According to PBE+SOC, WVS4 [Pmmn] has a near-Fermi-level density of states (DOS, window half-width ≈ 0.4 eV) of 0.450 states/eV per atom.
At the GGA-PBEsol level, In substituting for Si (site 2 of 2) in PtNiSi2 [Pmn21] (12.5% In) shows a near-Fermi-level density of states (DOS, window half-width ≈ 0.4 eV) of 0.267 states/eV per atom.
According to r²SCAN, a tellurium dopant on an iodine site (Te$_{\mathrm{I}}$) in rhombohedral Hg$_2$AsI [R3m, rhombohedral] (1 out of 7) has a near-Fermi-level density of states (DOS, window half-width ≈ 0.4 eV) of 0.100 states/eV per atom.
According to r²SCAN, trigonal Al$_2$Cr$_2$MoNbC$_2$ [P3m1, trigonal] (remark: doubtful: the average over energy may be far from the value at the Fermi level itself, and can even change the other way) has a near-Fermi-level density of states (DOS, window half-width ≈ 0.4 eV) of 0.592 states/eV per atom.